Computed values

1. Mo1 S1 Se1 (P3m1), neutral selenium vacancy (V(Se)) (site 4 of 4), supercell size: 36 atoms: PBE+D3(BJ) mean outward relaxation of the nearest neighbours around the defect -0.030 angstrom, maximum atomic displacement in the host lattice 0.043 angstrom
2. MgV2O6 (C2/m), (010) surface, 6.9 Å film: r2SCAN ionization potential (IP) 7.96 eV
3. tantalum niobium chromium nitride Ta2NbCr3N6 (P31m): SCAN (remark: doubtful: it includes the strain energy of another functional's geometry) mixing enthalpy with respect to P3m1 NbCrN2 and P3m1 TaCrN2 -5.143 meV per atom
4. Ge2 Si3 Sn1 (P3m1): r2SCAN a 4.032 angstrom, unit-cell parameter c 9.889 angstrom, volumetric mass density 4.152 g/cm3, mean nearest-neighbor separation 2.410 angstrom, d_min (non-H atoms only) 2.338 angstrom
5. Ga4 S3 Se2 Te1 (P1): MACE-MPA-0 (machine-learned potential) polycrystalline transverse sound velocity 2.134 km/s, elastic-constant Debye temperature TD 238.3 K
6. intermetallic AuAg3 (0001) (P63/mmc), 7.2-Å-thick slab: PW91 (remark: doubtful: it includes the strain energy of another functional's geometry) surface energy γ 0.75 J m⁻²
7. vanadium selenide VSe2, arsenic on the selenium site (As(Se)) in a sheet, 12.5% As doping: PBE mean density of states in a window of roughly ±0.4 eV centred on EF 0.611 states/eV per atom, spin polarization near the Fermi level 9.15 %, cell spin magnetic moment 2.511 μB, largest atomic spin magnetic moment 0.757 μB
8. hafnium titanium silicide HfTi3Si8 (C2), germanium on the silicon site (Ge(Si)) (next to 2 Hf, 6 Si and 4 Ti), 1 in every 24 substituted: PBEsol mean density of states in a window of roughly ±0.4 eV centred on EF 0.284 states/eV per atom